Simulation summary

Crystal  System  Functional  Remark  ΔE<sub>vac</sub>(doped) − ΔE<sub>vac</sub>(undoped) with ΔE<sub>vac</sub> taken as positive minus negative polar face [eV]
a free-standing (001) film of 6 cation layers cut from polar orthorhombic (Pca21) HfO2  polar axis c, 1×2 cell, with 2 × (OH⁻ added on the positive face and H⁺ added on the negative face), doped with 1 Ba for Hf and 1 O vacancy per 52 Å² cell, dopants in the middle layers  PBEsol on r²SCAN+rVV10 geometries  not checked against measurements; the doped film is only metastable; includes a lasting rearrangement of the host; sensitive to the arrangement of H; its sign can depend on which middle layer the dopants took  -0.41